clean Si(001) 2×1, reaction SnH4(g) → SnH3* + H* (dissociative adsorption) at the two atoms of one dimer (bare Si and bare Si), periodic surface cell, 2.36 nm² | RPBE//r2SCAN+rVV10 (remark: not checked against measurements) | adsorption energy of the reactant before it reacts (negative values mean binding): -0.08 eV
zinc-blende SiGe, silicon-site vacancy complexed with a boron dopant on a germanium site, an ordered alloy, charge -1, C3v symmetry, local vibrational mode: the 3rd highest of 3, 2-fold degenerate, in a phonon gap | r2SCAN (remark: the ground state's spin is unsure; another spin is lower in r2SCAN) | fractional contribution of a nearby germanium atom to the kinetic energy of the mode (3rd highest of 6 such contributions): 0.04 | modal KE fraction (nearby Ge, 4th highest value of 6): 0.03 | modal KE fraction (nearby Ge, 5th highest value of 6): 0.03 | modal KE fraction (nearby Ge, 6th highest value of 6): 0.03
OH-covered a-SiO$_{2}$ with 4.1 OH sites per nm², reaction O-SiMe2Cl* + H2O → O-SiMe2(OH)* + HCl (co-reactant's ligand exchange; following O-H* + SiMe2Cl2 → O-SiMe2Cl* + HCl; the grafted Si is bonded to one O of the surface), slab area 1.45 nm² per cell | transition-state theory on RPBE//r2SCAN+rVV10 (remark: r2SCAN+rVV10 missed its lab check on barriers; one patch of a glass that a learned potential made) | log10 surface reaction rate constant (s⁻¹, from the adsorbed state, 300 °C): -1.2 | log10 surface reaction rate constant (s⁻¹, from the adsorbed state, 400 °C): 0.3
amorphous In-Ga-Zn oxide (In:Ga:Zn = 3:1:2), O atom (bonded to 4 In; 2.93 Å from the defect) at an O vacancy holding one H (charge +1; as H on metal; the missing O was bonded to 3 In and 1 Ga; nearest metals Ga at 1.9 Å, In at 2.2 Å, In at 2.3 Å, In at 2.7 Å and Zn at 3.0 Å) | HSE06 on r2SCAN geometries (remark: such values missed their lab check; a learned potential made the glass) | nuclear quadrupole coupling constant C_Q of ¹⁷O: -2.44 MHz
gold interstitial in amorphous Ta$_{40}$W$_{35}$Si$_{25}$, initially placed in the largest voids and relaxed, averaged over sites | r2SCAN (remark: not checked against measurements; a learned potential made the glass; the glass settled further at some sites) | solution energy referenced to bulk Au: 1.24 eV
4H-SiC(11$\bar{2}$0) with 11.2 Cl per nm² adsorbed onto the initially bare surface, reaction HCl(g) → Cl(surface) + 1/2 H2(g), 1.07 nm^2 surface supercell | r2SCAN+rVV10 (remark: this method missed its lab check on metals; a rebuilt layer, which a real surface needn't reach) | average ΔE of reaction over the coverage range from zero to the present coverage: -1.07 eV
amorphous gallium-zinc oxide (1:5 Ga:Zn), Ga atom (bonded to 4 O at 1.79 to 1.88 Å) (the lower in coupling of 2 such), pristine, quenched model 5 | LAK on r2SCAN geometries (remark: such values missed their lab check; a learned potential made the glass) | C_Q(⁷¹Ga): -13.4 MHz
aqueous conversion of [WF2(OH)2(H2O)2] (distorted octahedral, triplet) to [WF2(OH)2(H2O)] (trigonal bipyramidal, triplet), reaction balanced with liquid water | LC-ωPBE-D3(BJ)/SMD//B3LYP-D4 with no outer waters (remark: not checked against measurements) | ΔG° at 25 °C: 16.0 kJ/mol
diamond (C), nitrogen-vacancy (NV) center, charge 0, spin 1/2, about Cs symmetry, nucleus: C with 4 C at 1.54 to 1.57 Å, 4.4 Å from the atom with the most spin, mean of 2 alike | HSE06 (remark: may be spin-contaminated) | isotropic HFCC for ¹³C: -25.4 MHz | dipolar part of the ¹³C hyperfine interaction, (A∥ − A$_{iso}$)/2: -3.86 MHz | integrated spin magnetization in the atom's Voronoi volume: -0.031 electrons | s-orbital spin population in the atom's PAW sphere: -0.004 electrons | p-projected spin magnetization within the atom's PAW sphere: -0.020 electrons
4H-SiC/SiO$_{2}$ heterostructure formed on the polar faces, Si atom (bonded to 3 C at 2.13 to 2.18 Å and 3 Si at 2.49 to 2.56 Å; 1.2 Å from the defect's centre; 3.4 Å into the 4H-SiC from the interface at the Si face (0001) of 4H-SiC) at a C vacancy (charge -2; 3.8 Å into the 4H-SiC from the interface at the Si face (0001) of 4H-SiC) in a stack | HSE06 ΔSCF (remark: atoms' shifts narrowly missed their lab check; one small model of the interface; the frozen core made Si's shifts 12% too large in test molecules) | Si 2p CLS vs. the same atom with the defect absent: -1.34 eV
reaction HCl* → Cl* + H* on Si-terminated MnP-type RhSi(011) (axes b < a < c) precovered with 8.8 Cl per nm², cell cross-section 1.58 nm^2 | rev-vdW-DF2 (remark: not checked against measurements) | ΔE$_{rxn}$ (species adsorbed separately): -0.60 eV
baddeleyite (ZrO$_{2}$), iridium dopant on a zirconium site, N↑ − N↓ equivalent to 1 μB at q = 0 and 0 μB at q = -1 | HISS (remark: such barriers missed their lab check, and real ones can be far lower) | classical barrier for electron capture at charge state 0 (configuration-coordinate diagram): 1.37 eV | Marcus activation energy for electron capture by the defect in charge state 0: 1.29 eV
cubic Y$_{2}$O$_{3}$, silicon dopant on an yttrium site complexed with a germanium dopant on an yttrium site, charge +2, C1 symmetry, local vibrational mode: the highest of 4 found about its light atoms, mainly a stretch of O-Si | PBEsol at r2SCAN's lattice (remark: its lab check passed, but had no case like this) | ω$_{harm}$: 795 cm⁻¹
H-covered Si(001)-2×1, strained by −3.0% in its plane, neutral In atom on Si's site, 2.22 nm² cell | HSE06-D3(BJ)//r2SCAN+rVV10 (remark: its electronic state is in doubt; its k-points omit Γ, so the gap may be too wide) | computed gap of the thin slab with its surface states (with In in the fourth atomic layer (between the dimer rows)): 0.34 eV | highest occupied level of the slab (with In in the fourth atomic layer (between the dimer rows), relative to vacuum): -4.93 eV | lowest unoccupied level of the slab (with In in the fourth atomic layer (between the dimer rows), relative to vacuum): -4.60 eV | computed gap of the thin slab with its surface states (with In in the fourth atomic layer (under a dimer row)): 0.31 eV | highest occupied level of the slab (with In in the fourth atomic layer (under a dimer row), relative to vacuum): -4.94 eV | lowest unoccupied level of the slab (with In in the fourth atomic layer (under a dimer row), relative to vacuum): -4.63 eV
amorphous 1:3:6 indium-gallium-zinc oxide, O atom (neighbours Ga at 1.85 Å (which has 4 O), Zn at 1.90 Å (4 O), Zn at 1.91 Å (4 O)), non-defective cell, melt-quench realization 6, spectrum broadened by 1 eV, photon energies calibrated using the experimental ZnO peak | r2SCAN with half a core hole (remark: not checked against measurements; a learned potential made the glass) | O K-edge XAS peak cross-section (1st of 3 peaks): 1.48 Mb | O K-edge absorption cross section at the 2nd of 3 peaks: 0.79 Mb | O K-edge absorption cross section at the 3rd of 3 peaks: 0.46 Mb
Al-terminated NiAl(100) with an adlayer of NH$_{2}$, cell cross-section 1.0 nm^2 | rev-vdW-DF2 (remark: not checked against measurements; a forced packing, past saturation) | integral formation energy per adsorbate at 16.1 nm⁻², NH$_{3}$(g)/H$_{2}$(g) references: -0.20 eV
Se-doped BAs (F-43m, 5.7×10²⁰ cm⁻³, 1.56% of As sites substituted), periodic neutral impurities, r2SCAN lattice of the undoped host, spin-orbit coupling neglected | HSE06 on r2SCAN geometries (remark: not checked against measurements) | Fermi level relative to the conduction band minimum of the undoped host at the same electron concentration with a jellium background: 0.206 eV
parallel CdCl$_{2}$-on-HfSe$_{2}$ heterobilayer sliding from the AbC AbC to the AbC BcA configuration, anion positions in capital letters, lowest plane first, strained to remove the lattice mismatch | LDA (remark: not checked against measurements) | lattice parameter: 3.698 Å | change in the electrostatic potential discontinuity, top-side minus bottom-side vacuum: -60.0 mV | switchable vertical polarization in 2D (half the absolute difference in areal dipole density between the two states): 0.266 pC/m | sliding barrier out of AbC AbC stacking: 18.45 meV per unit cell | area-normalized sliding barrier from AbC AbC stacking: 1.558 meV/Å^2 | sliding activation energy out of AbC BcA stacking: 6.40 meV per unit cell
gaseous WCl5(OMe2), name: pentachloro(dimethyl ether)tungsten | binary-encounter-Bethe (BEB) theory on G0W0 levels//ωB97X-D3(BJ) (remark: not checked against measurements) | electron-impact TICS at 70 eV: 30.6 Å² | electron-impact TICS at 100 eV: 29.4 Å² | electron-impact TICS at 200 eV: 22.9 Å² | electron-impact TICS at 500 eV: 13.3 Å² | electron-impact TICS at 1000 eV: 7.99 Å²
Ge(100)-(2×1):H with one H bonded to each Ge of every dimer, band of the umbrella of CH3 bonded to N (2 modes per cell) at the reacting site after the step Ge-H* + SiMe3(NMe2) → Ge-NMe2* + SiHMe3, supercell cross-section 1.3 nm² | r2SCAN+rVV10 (remark: not checked against measurements; the product may have lower forms) | IR intensity per cell from the dynamic dipole normal to the surface: 2.8 km/mol
gaseous Rh(EtCp)(cod), name: (1,5-cyclooctadiene)(ethylcyclopentadienyl)rhodium | binary-encounter-Bethe (BEB) theory on G0W0 levels//ωB97X-D3(BJ) (remark: not checked against measurements) | peak value of the total electron ionisation cross-section Q$_{ion}$: 48.5 Å² | electron kinetic energy at the ionisation cross-section peak (E$_{peak}$): 70 eV
intermediate in the aqueous oxidation of the Ge-Si bond of GeH2(OH)-SiH3 (a cluster model of SiGe) by H2O2 with HF, 3 further explicit waters, etchant at 1 mol/L, its parts already together, multistep oxidation; at this point: with the bond whole | ωB97M-V/SMD//B3LYP-D4 | bond order (Wiberg) of the Ge–Si linkage to the departing fragment: 0.58 | q$_{IAO}$(central Ge): 0.33 e | IAO charge on the leaving Si: 0.83 e
HfZrO4 (Pc), Sc on Hf's site next to interstitial H, an ordered alloy, in its lowest form at each charge | HSE06 (remark: not checked against measurements) | lowest eigenvalue of the elastic dipole tensor in charge state 0 (positive for lattice expansion): -0.5 eV | intermediate eigenvalue of the elastic dipole tensor in charge state 0 (positive for lattice expansion): 2.4 eV | elastic dipole tensor, max. principal value (q = 0, > 0 for expansion): 4.8 eV
one F atom on free-standing graphene with a divacancy whose 4 rim atoms each carry one H, at the maximum of the minimum-energy path through the sheet | r2SCAN+rVV10 (remark: the highest hop lies on one face, not in the crossing) | frozen-sheet ν̃_harm of the highest guest mode: 229 cm⁻¹ | 2nd largest harmonic wavenumber from the guest-only partial Hessian (sheet frozen): 195 cm⁻¹
extra O atom at an interstitial site near the amorphous Al$_{2}$O$_{3}$/amorphous InGaZn$_{4}$O$_{7}$ interface, 0.3 Å from interface 2 in a-Al$_{2}$O$_{3}$, bonded to 3 Al for q = 0 and to 3 Al for q = -2 | r2SCAN (remark: one site in one model; the defect moves or rebonds away from this site; not converged with the cell's size; the same calculation in HSE06 missed its lab check) | E$_{t}$ − E$_{v}$ (0/-2), a-InGaZn$_{4}$O$_{7}$: 0.68 eV
SiH3SiH2 adsorbed on Si-terminated IrSi(011) (axes b < a < c) precovered with 2.5 CH2CHCH2 per nm², cell cross-section 1.57 nm^2 | RPBE//rev-vdW-DF2 (remark: the same calculation in rev-vdW-DF2 missed its lab check on clean surfaces) | formation energy relative to SiH$_{4}$(g) and H$_{2}$(g): -0.38 eV
GaAlAs2 (P-4m2) with Si on 12.5% of the Ga sites (1.4×10²¹ cm⁻³), ordered alloy, periodic array of neutral dopants, at the undoped r2SCAN lattice, no spin-orbit coupling | HSE06 on r2SCAN geometries (remark: not checked against measurements; the sampled k-points may miss some valleys) | Fermi level relative to the conduction band minimum of the undoped host at the same electron concentration with a jellium background: 0.505 eV
amorphous gallium-zinc oxide (2:1 Ga:Zn), Ga atom (bonded to 4 O; 3.54 Å from the defect) at an O vacancy with one H 3.4 Å away (charge +1; as H on metal; the missing O was bonded to 2 Ga and 1 Zn; the metals nearest to the vacant site are Ga at 1.7 Å, Ga at 2.0 Å, Zn at 2.1 Å, Ga at 3.3 Å and Zn at 3.4 Å) | LAK on r2SCAN geometries (remark: such values missed their lab check; a learned potential made the glass) | C_Q(⁷¹Ga): -21.0 MHz
atom of iodine bound to the silicon-terminated (111) face of NiSi$_{2}$ already covered with 7.8 chlorine atoms per square nanometer, cell cross-section 1.15 nm^2 | r2SCAN+rVV10//rev-vdW-DF2 (remark: the same calculation in rev-vdW-DF2 missed its lab check on clean surfaces; the surface itself rearranges; the layer rearranges into a higher form than its reference, and a lower one may exist) | E$_{ads}$ (negative if bound): -0.96 eV | weakening of adsorption relative to the clean surface (positive if weaker): 1.63 eV
missing oxygen atom near the interface of o-HfO$_{2}$(100) on a-SiO$_{2}$, orthorhombic HfO$_{2}$, 1.8 Å from interface 2, Hf CN = 3 | TASK (remark: one site in one model; not converged with the cell's size; the same calculation in HSE06 missed its lab check) | effective U for charge state +1: 0.08 eV | effective U for charge state 0: 1.18 eV | effective U for charge state -1: -0.36 eV
an extra Mo atom in amorphous Ta3N5, charge +4, Fermi level at mid-gap, mean over cells' lowest sites | r2SCAN (remark: not checked against measurements; a learned potential made the glass) | solution energy referenced to bulk Mo: -2.21 eV | insertion energy relative to an isolated Mo atom: -7.82 eV
wurtzite ZnO (P63mc), Ba on Zn's site, neutral, 1e20 defects/cm³, averaged over directions | HSE06 (partly with r2SCAN force constants) + T-matrix and Boltzmann transport (remark: the same calculation in r2SCAN missed its lab check; may not be converged in the phonon mesh) | κ$_{L}$ reduction at room temperature: 48 % | excess thermal resistivity at room temperature: 17 m K/kW